DFT results

According to r2SCAN+SOC, trigonal Pb4Cd2Se5Te (space group P-3m1) has an energy of formation of -0.6 eV per atom.

At the TM level, rhombohedral La4Ti3O12 (space group R-3) shows an energy of formation of -3.5 eV per atom.

At the DFT-LDA level, orthorhombic YAu4In (space group Cmmm) (remark: doubtful: it includes the strain energy of another functional's geometry) shows an energy of formation of -0.4 eV per atom.

At the DFT (PBEsol) level, In5GaAs2Sb4 (space group Cm) shows an energy of formation of -0.1 eV per atom.

According to SevenNet-l3i5 (machine-learned potential), Ti7Nb6 (space group R-3m) has an energy of formation of 0.1 eV per atom.

According to DFT (PBEsol), rhombohedral Pb2MgSn2Te5 (space group R-3m) has an energy of formation of -0.4 eV per atom.

According to DFT-LDA, tetragonal Pt5Ni (space group P4/mmm) (in the ferromagnetic phase) (remark: doubtful: it includes the strain energy of another functional's geometry) has an energy of formation of 0.0 eV per atom.

At the r2SCAN meta-GGA level, Ti4VGe3 (space group I4/mcm) shows an energy of formation of -0.7 eV per atom.

According to DFT (PBEsol), tetragonal BaLaN (space group P4/nmm) has an energy of formation of -0.8 eV per atom.

According to WC, trigonal GaAl3N2P2 (space group P3m1) (remark: doubtful: it includes the strain energy of another functional's geometry) has an energy of formation of -0.6 eV per atom.

According to r2SCAN meta-GGA, HfRh2Cu (space group P4/mmm) has an energy of formation of -0.7 eV per atom.

According to DFT (PBEsol), orthorhombic MgIrSn2 (space group Cmcm) has an energy of formation of -0.4 eV per atom.

According to r2SCAN meta-GGA, triclinic Co2Ni3Pt5Cu6 (space group P1) (ordered P1 structure with 41% unlike-atom pairs) has an energy of formation of 0.0 eV per atom.

At the optB88-vdW level, monoclinic La3Cd2Sn4 (space group C2/m) shows an energy of formation of -0.6 eV per atom.

At the OFR2 level, trigonal V2MoS4Se2 (space group P3m1) (remark: doubtful: it includes the strain energy of another functional's geometry) shows an energy of formation of -0.9 eV per atom.

At the HSE06 hybrid DFT level, Hf2NbVO8F2 (space group Cm) (remark: doubtful: two programs disagree under PBEsol) shows an energy of formation of -3.2 eV per atom.